orthorhombic BaAg2SiS4 (space group I222, no. 23) by r2SCAN → static dielectric constant 11.1
rhombohedral yttrium indium hafnium selenide Y3In3HfSe8 (space group R-3m, no. 166) by r2SCAN with spin–orbit coupling (remark: The undoped crystal's own electrons and holes change the coefficient by 10 μV/K or more up to 10¹⁸ per cm³ at 600 K and up to 10¹⁹ at 900 K, and the second set's often at heavier doping and lower temperature too. Those values hang on the gap, and on giving electrons and holes the same relaxation time. r2SCAN usually makes a gap too narrow. HSE06 gives these bands a gap of 0.60 eV) → undoped Seebeck coefficient with scattering by density of states (300 K) 534 μV/K, undoped Seebeck coefficient with scattering by density of states (600 K) 298 μV/K, undoped Seebeck coefficient with scattering by density of states (900 K) 219 μV/K
monoclinic NaVO2F2 (space group P21, no. 4) by r2SCAN (remark: without LO-TO splitting) → highest zone-center phonon frequency 1074 cm-1
pyrargyrite (silver thioantimonite) (space group R3c, no. 161) by r2SCAN → electronic permittivity 7.90, refractive index 2.81, birefringence 0.190, reflectance below the gap 0.226, electronic polarisability 26.6 Å³ per formula unit, highest polar longitudinal frequency 330 cm-1; vs observed: refractive index 3.1 (pyrargyrite, at 589 nm), size of the birefringence 0.203 (pyrargyrite, at 589 nm)
rhombohedral sodium samarium selenide NaSmSe2 (space group R-3m, no. 166), electrons in the conduction band by r2SCAN with spin–orbit coupling → highest power factor over relaxation time (300 K) 12 ×10¹⁰ W/(m K² s), highest power factor over relaxation time (600 K) 33 ×10¹⁰ W/(m K² s), highest power factor over relaxation time (900 K) 59 ×10¹⁰ W/(m K² s)
high-temperature monoclinic bismuth phosphate by r2SCAN → mean on site force constant (Bi) 183 N/m, mean on site force constant (P) 970 N/m, mean on site force constant (O) 315 N/m
SrSnSiS4 (space group P21/m) by r2SCAN (remark: has imaginary modes; without LO-TO splitting) → highest zone-center phonon frequency 568 cm-1
Sr3Zn2P4 (space group C2/m), at 300 K by r2SCAN → lattice thermal conductivity (a) 3.1 W/(m K), lattice thermal conductivity (b) 4.0 W/(m K), lattice thermal conductivity (c) 2.8 W/(m K)
orthorhombic thallium dihydrogen phosphite (TlH2PO3) (space group Pna21, no. 33) by r2SCAN → largest longitudinal e 0.01 C/m², largest longitudinal d 5.6 pC/N, largest shear d 10.9 pC/N, size of hydrostatic d 4.9 pC/N, largest longitudinal g 85.5 mV m/N, largest thickness coupling k2 0.0 %
cubic zinc iridium selenide ZnIr2Se4 (space group Fd-3m, no. 227), electrons in the conduction band by r2SCAN with spin–orbit coupling (remark: The undoped crystal's own electrons and holes change the coefficient by 10 μV/K or more up to 10¹⁹ per cm³ at 900 K, and the second set's often at heavier doping and lower temperature too. Those values hang on the gap, and on giving electrons and holes the same relaxation time. r2SCAN usually makes a gap too narrow. HSE06 gives these bands a gap of 1.59 eV) → highest power factor over relaxation time (300 K) 15 ×10¹⁰ W/(m K² s), highest power factor over relaxation time (600 K) 51 ×10¹⁰ W/(m K² s), highest power factor over relaxation time (900 K) 90 ×10¹⁰ W/(m K² s)
rhombohedral bismuth magnesium telluride Bi2MgTe4 (space group R-3m, no. 166), temp. 300 K by r2SCAN+rVV10 → median speed (heat carriers along the best direction) 0.98 km/s, median lifetime (heat carriers along the best direction) 12 ps
orthorhombic scandium indium sulfide ScInS3 (space group Cmc21, no. 36) by r2SCAN and r2SCAN+rVV10 → electronic permittivity 6.19, ionic permittivity 6.04, refractive index 2.49, birefringence 0.392, reflectance below the gap 0.182, electronic polarisability 17.6 Å³ per formula unit